Computed values

* tetragonal ordered In0.8Al0.2As0.8Sb0.2 in I-4: PBEsol+D3 mean atomic volume 28.0 Å3/atom
* HfGeSi4N8 in Pm: optB86b-vdW hole effective mass (harmonic mean over directions) 1.293 m0